lone W adatom on the Ir-alloyed Ta(110) surface, with Ir in 25% of top-layer sites by r2SCAN+rVV10 (remark: the added element's arrangement is assumed) => energy change on exchange with a surface atom -0.510 eV
lone Co adatom on the Pt-alloyed Al(111) surface, with Pt in 25% of top-layer sites by r2SCAN+rVV10 (remark: a lower site may have been missed; the adatom is metastable, as it's lower once it enters or rearranges the surface; functionals disagree on its spin; the added element's arrangement is assumed) => energy change on exchange with a surface atom -1.871 eV
one adsorbed Pd atom on an Cu(110) substrate by r2SCAN+rVV10 => energy change on exchange with a surface atom -0.054 eV
one adsorbed Pt atom on an Mo(100) substrate by PBEsol => energy change on exchange with a surface atom -0.092 eV